Q: What does harmonic transition-state theory on r²SCAN+rVV10//rev-vdW-DF2 give for the elementary step acac* + CH3OH* -> Hacac* + CH3O* on the Rh(111) surface (Hacac: acetylacetone (enol), acac: acetylacetonate) (remark: the same calculation in rev-vdW-DF2 missed its lab check on barriers; a lower minimum lies just before the saddle; the slab's lower magnetic state isn't used)?
A: The 200 °C forward rate constant per site at unit coverages, log10(k/s⁻¹) is 9.8, the 300 °C forward rate constant per site at unit coverages, log10(k/s⁻¹) is 10.0 and the 400 °C forward rate constant per site at unit coverages, log10(k/s⁻¹) is 10.2.